Calculated properties

[DFT (r2SCAN)] In3BP4 [R3m], on the lattice of Ga3BP4: average distance from each atom to its closest neighbor = 2.193 Å, mean bond length between the In site and its 4 nearest neighbours = 2.343 Å